DFT results

RPBE run on MgO (space group Fm-3m), in tension along [100], other stresses relaxed (remark: not checked against measurements; in r2SCAN an instability sets in before the peak) finished: engineering tensile strain at the peak stress = 17.5 %
rev-vdW-DF2//r²SCAN+rVV10 run on aminated monoclinic HfO2(001), with 3.8 bridging NH2 and 3.8 bridging OH per nm², etch step *Hf + *NH2 + HI(g) → *Hf-I + NH3(g) (HI turning NH2 into NH3), 1.06 nm² cell (remark: not checked against measurements; a better way to the gas may need less; the surface is metastable, as it has a lower form) finished: desorption energy of the gaseous product = 1.03 eV
ωB97M-V//ωB97X-D3(BJ) run on gaseous PHBr2, name: dibromophosphine finished: P 3p share of the extra electron's orbital in the relaxed anion = 71 %, Br 4p share of the extra electron's orbital in the relaxed anion = 27 %, root-mean-square radius of the extra electron's orbital in the relaxed anion = 1.9 Å
ωB97M-V//PBE0-D3(BJ) run on the gas-phase reaction In(vinyl)Cl2 → InCl2 + vinyl (remark: not checked against measurements) finished: bond dissociation enthalpy at 298 K = 294.1 kJ/mol, Gibbs energy of reaction at 298 K and 1 bar = 243 kJ/mol, Gibbs energy of reaction at 500 K and 1 bar = 207 kJ/mol, Gibbs energy of reaction at 700 K and 1 bar = 172 kJ/mol
r²SCAN run on amorphous Ga-Zn oxide (Ga:Zn = 1:1), Ga atom (neighbours O at 1.83, 1.88 and 1.90 Å; H at 1.56 Å; nearest metal Zn at 2.95 Å; 1.56 Å from the defect) at an O vacancy holding two H (charge +2; as one H on metal and a hydroxyl; the missing O was bonded to 2 Ga and 2 Zn; nearest metals Ga at 1.8 Å, Zn at 2.6 Å, Zn at 2.9 Å, Ga at 3.0 Å and Zn at 3.1 Å) (remark: not checked against measurements; a learned potential made the glass; without the cell's charged background, about 0.2 eV higher per unit of positive charge; with the core hole its sign may differ) finished: initial-state Ga 1s binding-energy shift (relative to its element's mean in the defect-free film) = 0.08 eV, initial-state Ga 1s binding-energy shift (relative to the same atom without the defect) = 0.04 eV
scalar-relativistic Hartree-Fock run on two-atom system of uncharged C and Si in free space, ΔE = E_pair − ΣE_atom, lowest electronic state identified (remark: not checked against measurements) finished: interaction energy (0.7 Å apart) = 88.78 eV, interaction energy (0.8 Å apart) = 57.75 eV, interaction energy (0.9 Å apart) = 37.67 eV, interaction energy (1 Å apart) = 23.70 eV, interaction energy (1.1 Å apart) = 14.03 eV, interaction energy (1.2 Å apart) = 7.413 eV
r²SCAN run on ZrSiO4 (space group I41/amd), Zn on Zr's site finished: Bader charge of the Zn atom (defect charge 0) = 1.47 e, Bader charge of the Zn atom (defect charge -2) = 1.48 e
r²SCAN run on nickel monosilicide (NiSi) (space group Pnma), He at a vacancy trap on the Si sublattice (remark: not checked against measurements) finished: log10 of the vacancies per host atom needed to trap half of the He (100 °C) = -35.2, log10 of the vacancies per host atom needed to trap half of the He (400 °C) = -19.9, log10 of the vacancies per host atom needed to trap half of the He (800 °C) = -12.8